DFT results

SiH2CH3 adsorbed on Si-terminated PtSi(011) (axes b < a < c) with 15.8 Si per nm² adsorbed beforehand (1.58 nm² surface supercell) was studied in rev-vdW-DF2 (remark: the surface itself rearranges; the layer rearranges into a lower form than its reference; the search may have missed a lower arrangement of the layer), where its shortest Si_ads–Si_surf distance equals 2.36 Å, its intramolecular C–H bond length of the adsorbed species equals 1.10 Å, its intramolecular C–Si bond length of the adsorbed species equals 1.88 Å and its intramolecular Si–H bond length of the adsorbed species equals 1.50 Å.